Calculated properties

the gas-phase ligand exchange NbF5 + GeH4 → NbHF4 + GeH3F | PBE0-D3(BJ)//ωB97X-D3(BJ) (remark: not checked against measurements) | reaction enthalpy at 298 K 108.5 kJ/mol
SiO₂ on 4H-SiC(0001) and (000-1), C atom (bonded to 3 Si at 1.85 to 1.86 Å and 1 Sb at 2.16 Å; bonded to the added Sb; 1.4 Å into the 4H-SiC from the interface at the Si face (0001) of 4H-SiC) at a Si dangling bond (backed by three C) with Sb in place of the Si (charge 0; 0.3 Å into the 4H-SiC from the interface at the Si face (0001) of 4H-SiC) in a stack | HSE06 ΔSCF (remark: atoms' shifts narrowly missed their lab check; one small model of the interface) | core-level C 1s binding-energy shift (relative to the same atom without the defect) -0.12 eV
additional He atom in a-WSi₂, in one cell, at the highest saddle of the easiest endless path, with nearby atoms W 1.81, Si 2.23, W 2.38 Å away, without zero-point energy | r2SCAN (remark: not checked against measurements; a most stable site has a host atom moved to another place, and a lower one may have been missed; for H in metallic glasses such barriers are mostly above the measured ones; a learned potential made the glass) | activation energy of diffusion 2.51 eV
the gas-phase dissociation W(CO)5(py) → W(CO)4(py) + CO, py: pyridine | PBE0-D3(BJ)//ωB97X-D3(BJ) (remark: not checked against measurements) | bond dissociation energy at 0 K 1.90 eV
bare m-HfO₂(1̄11) surface, ligand transfer O* + TaF5 → O-TaF4* + F*, which hands F to a top Hf atom (originally bonded to 6 O), surface unit cell of 1.31 nm² | ωB97M-V//r2SCAN+rVV10 (remark: not checked against measurements; a higher saddle may lie on the way) | activation barrier (from the adsorbed state) 0.64 eV | transition-state energy (relative to the separated reactants) -3.03 eV | reverse barrier 0.40 eV
transition state of the gas-phase addition W((CH3)3CN)2(N(CH3)2)2 + CH3OH → W((CH3)3CNH)((CH3)3CN)(N(CH3)2)2(CH3O), singlet reaction channel | ωB97X-D3(BJ) | H-O distance (breaking bond) 1.22 Å | H-O Mayer bond order (breaking bond) 0.47 | W-O distance (forming bond) 2.42 Å | W-O Mayer bond order (forming bond) 0.33 | H-N distance (forming bond) 1.27 Å | H-N Mayer bond order (forming bond) 0.43
quartz (SiO₂) (P3₂21, #154), phosphorus substitutional on silicon adjacent to a tin substitutional on silicon, total spin moment of 1 μB in the 0 charge state and 0 μB in the -1 charge state, with a metastable structure in the -1 charge state | DD-r2SCAN (remark: such values missed their lab check) | vertical emission energy if radiative (electron capture at charge 0) 1.76 eV | vertical photoionization energy (electron release from charge -1) 5.08 eV | vertical emission energy if radiative (hole capture at charge -1) 5.50 eV | vertical photoionization energy (hole release from charge 0) 8.82 eV
reaction Ni(Me-amd)* + H* → Ni* + HMe-amd* on Al-terminated NiAl(100), HMe-amd: N,N'-dimethylacetamidine, Me-amd: N,N'-dimethylacetamidinate | r2SCAN+rVV10//rev-vdW-DF2 (remark: the same calculation in rev-vdW-DF2 missed its lab check) | activation barrier from the separately adsorbed reactants 1.45 eV
In-Ga-O in the amorphous phase (In:Ga at. ratio 2:1), In atom (bonded to 5 O at 2.05 to 2.23 Å), pristine, quenched model 3 | HSE06 on r2SCAN geometries (remark: such values missed their lab check, which had only other elements; a learned potential made the glass) | quadrupole coupling C_Q of ¹¹⁵In 109 MHz
the reaction Al(CH3)ClI* → Al(CH3)I* + Cl* on Al/Cu-terminated θ-CuAl2(101) | r2SCAN+rVV10//rev-vdW-DF2 (remark: this method puts whole depositions too far uphill) | reaction energy (each species adsorbed separately) -0.01 eV
C in place of Si at the MoSi₂(110) (tetragonal) / TiN(111) (N-terminated) coincidence interface, solute occupying an Si site 2.0 Å from the interface plane, one per 0.71 nm², surface cells matched 4:9, rotated by 0.1°, TiN strained 0.9% and 0.6% | r2SCAN (remark: not checked against measurements; an idealized interface, with no sites tried inside the TiN; the solute relaxes over 1 Å off that site) | segregation energy from a substitutional site in bulk MoSi2 (negative if bound) -1.08 eV
bare Al(111), ordered monolayer of the thiol C7H8S (R-SH → RS* + ½ H2, R = benzyl) | optB88-vdW on rev-vdW-DF2 geometries (remark: not checked against measurements; a thicker slab binds a little more weakly; a small difference, which magnifies errors) | reaction energy per added molecule (on going from 3.63 to 4.15 per nm², negative if favourable) -1.6 eV | reaction energy per added molecule (on going from 4.15 to 4.84 per nm², negative if favourable) -1.7 eV
Sc(C₆H₆O₇)(H₂O)₄⁺ (aq), distorted pentagonal bipyramidal, singlet, ligand bound by 1 alcohol OH and 2 carboxyl O, protonated at carboxyl O and coordinated alcohol O; ligand, in any protonation state: citrate | B3LYP-D4/C-PCM with no outer waters | O-H bond length of the most positive H 0.971 Å | zero-point energy 602.1 kJ/mol | coordination number of Sc 7
amorphous In-Ga oxide (In:Ga = 3:1), In atom (bonded to 4 O; 3.35 Å from the defect) at interstitial H (charge -1; as a hydroxyl; nearest metals In at 2.4 Å, Ga at 2.6 Å, In at 2.6 Å, In at 2.7 Å and In at 2.8 Å) | LAK on r2SCAN geometries (remark: such values missed their lab check, which had only other elements; a learned potential made the glass; it may ionize in a larger cell; metals trap two of the electrons, and in HSE06 such forms are almost never as stable as charge +1) | quadrupole coupling C_Q of ¹¹⁵In 202 MHz
Ge(110), with one F on each top Ge atom, etch step (*Ge)GeF3 + H(g) → *Ge• + GeHF3(g) (H• breaking the last Ge-Ge back bond; once the site has reacted with 2 F2), 1.36 nm² cell | r2SCAN+rVV10 | zero-point correction to the activation barrier (from the adsorbed state) 0.04 eV | zero-point correction to the transition-state energy (relative to the separated reactants) 0.06 eV | zero-point correction to the adsorption energy before reaction 0.02 eV
TiO₂(101) (anatase, clean surface), ordered monolayer of the carboxylic acid C12H22O2 (R-COOH → RCOO* + H*, R = undec-10-enyl, H* on a surface anion), 3.45 molecules per square nanometre, with 2 in the computational cell | optB88-vdW on rev-vdW-DF2 geometries (remark: this kind of calculation missed its lab check; such changes were mostly too negative) | change in work function on coating (the step in the vacuum level, with no band bending) -0.99 eV
La(C₂H₃O₂)(OH)(H₂O)₇⁺ (aq), capped square antiprismatic, singlet, ligand bound by 1 carboxyl O; ligand, in any protonation state: acetate | B3LYP-D4/C-PCM with no outer waters | bond length from La to the ligand's carboxyl O 2.572 Å | bond length from La to hydroxide 2.508 Å | shortest bond length from La to water 2.657 Å | longest bond length from La to water 2.830 Å
reaction Al(C2H5)2(Cp)* → Al(C2H5)2* + (Cp)* on Al-terminated D023-ZrAl3(110) | rev-vdW-DF2 (remark: a reactant or product has no intact minimum) | Al-C distance in the transition state (breaking bond) 2.62 Å | magnitude of the transition state's imaginary frequency (rigid slab) 72 cm-1 | net Bader charge on the adsorbate in the transition state -0.72 e | zero-point correction to the forward barrier -0.01 eV
Cl/Pd(111) with 1.3 Cl atoms nm⁻² adsorbed on the originally clean surface, reaction 1/2 Cl2(g) → Cl(surface), surface unit cell of 0.79 nm² | r2SCAN+rVV10 (remark: this method missed its lab check; its electronic state is in doubt; r2SCAN+rVV10's magnetism here may be an artefact) | mean reaction energy (from zero up to this coverage) -2.13 eV
gaseous CoCl(NCMe), name: (acetonitrile)chlorocobalt | ωB97M-V//ωB97X-D3(BJ) (remark: not checked against measurements; spin-contaminated) | adiabatic electron affinity (the anion is rearranged) 0.90 eV
fluorinated bixbyite In2O3(111), with 10.1 F per nm², etch step *InF3 + *O + HF(g) + HF(g) → *InF3-F + *O-H + HF(g) (HF splitting its H-F bond over InF3 and O, with a second HF as the proton's relay), at a site with one In that starts bonded to O at 2.09, O at 2.17, O at 2.29, F at 2.11, F at 2.16 and F at 2.24 Å, 1.78 nm² cell | HSE06-D3(BJ)//r2SCAN+rVV10 (remark: one edge is a state of the slab's back; the saddle covers only a later part of the step; the surface has many forms, and lower ones may exist) | calculated gap of the thin slab with its surface states (at the transition state) 2.52 eV
Sb_4 cluster on monolayer MoSe₂, no chemical reaction with the support | rev-vdW-DF2 (remark: the same calculation in r2SCAN+rVV10 missed its lab check) | energy of the heaped or upright form less the flat-lying form -1.66 eV
hydroxylated monoclinic ZrO₂(001) (7.5 nm⁻² bridging OH), etch step *Zr + *OH + HF(g) + H2O(g) → *Zr-F + H2O(g) + H2O(g) (HF turning OH into H2O, with H2O as the proton's relay), 1.07 nm² supercell | r2SCAN+rVV10 (remark: not checked against measurements; a better way to the gas may need less) | desorption energy of both gaseous products 1.49 eV
triply charged cation [Rh(NH₂OH)(H₂O)₅]³⁺ in water, octahedral, singlet, ligand bound by 1 amine N, protonated at O on N; ligand, in any protonation state: hydroxylamine | B3LYP-D4/C-PCM with no outer waters | highest harmonic wavenumber 3770 cm-1
amorphous In-Ga-Zn oxide (In:Ga:Zn = 3:1:2), In atom (bonded to 6 O; 2.93 Å from the defect) at interstitial H (charge +1; as a hydroxyl; nearest metals Ga at 2.3 Å, In at 2.7 Å, In at 2.7 Å, In at 2.9 Å and In at 2.9 Å) | r2SCAN (remark: such values missed their lab check, which had only other elements; a learned potential made the glass; includes a lasting rearrangement of the glass) | quadrupole coupling C_Q of ¹¹⁵In -202 MHz | field-gradient asymmetry η 0.89
4H-SiC (P63mc), N on C's site next to a vacancy of C, on the hexagonal site of C and the quasi-cubic site of C, net spin 0 μB at charge +1 and 1 μB at charge 0, in a metastable form at charge 0 | DD-r2SCAN + one-dimensional multiphonon theory with HSE06 coupling (remark: a lower electronic state was found; other routes probably dominate; such values missed their lab check badly, and real capture can be far faster) | direct multiphonon capture cross-section at 300 K (hole capture at charge 0) 2.6e-23 cm²
gaseous Lu(OH)3, name: trihydroxolutetium | G0W0@ωB97X-D3(BJ)//ωB97X-D3(BJ) (remark: not checked against measurements) | binding energy of occupied level 7 (counted from the highest, with levels of like energy grouped) 15.7 eV | binding energy of occupied level 8 (counted from the highest, with levels of like energy grouped) 16.6 eV | binding energy of occupied level 9 (counted from the highest, with levels of like energy grouped) 28.9 eV | binding energy of occupied level 10 (counted from the highest, with levels of like energy grouped) 29.4 eV | binding energy of occupied level 11 (counted from the highest, with levels of like energy grouped) 35.9 eV
corundum (Al₂O₃), gallium substitutional on aluminum adjacent to a missing oxygen atom, charge -2, atom: Ga with 4 O at 2.13 to 2.73 Å and 3 Al at 2.33 to 2.65 Å, part of the defect | r2SCAN ΔSCF (remark: such values missed their lab check, which had only other elements) | core-level Ga 2p binding-energy shift (relative to Ga on Al's site at charge 0) -2.87 eV | initial-state part of the Ga 2p shift (relative to Ga on Al's site at charge 0) -2.00 eV | final-state (screening) part of the Ga 2p shift (relative to Ga on Al's site at charge 0) -0.87 eV
bare tungsten (110) substrate, band of the skeletal bend at N bonded to two C and two W (mixed with the skeletal bend at W bonded to N and 10 W; the 3rd highest in wavenumber of 3 such; one mode per cell) at the reacting site after the step SiMe3(NMe2) → SiMe3* + NMe2*, 1.1 nm² supercell | r2SCAN+rVV10 (remark: the product may have lower forms) | share of the named motion in the band 55 %
hexagonal BN, interstitial copper | G₀W₀@r2SCAN + r2SCAN+rVV10 relaxation energies (remark: a lower state may be missing; less sure for a partly filled d or f shell; the host's gap may be too narrow; not converged with the cell's size; not checked against measurements) | transition level above valence band (+1/0) 4.62 eV | transition level above valence band (0/-1) 4.87 eV
Al(C₂H₅)₃ on Al-terminated RuAl(100) with 5.6 Cl atoms per nm² preadsorbed, 1.07 nm² surface supercell | rev-vdW-DF2 (remark: the search may have missed a lower arrangement of the layer) | shortest bond from adsorbate C to surface Al 2.06 Å | longest Al-C bond length within the adsorbate 2.29 Å | longest C-C bond length within the adsorbate 1.54 Å
TiSi₂ (Fddd, #70), C54-type, b < a < c, compressive loading in the [100] direction, all other stress components zero | r2SCAN | distance between the Si-Si neighbours that the load stretches most (at 10% compressive strain) 2.523 Å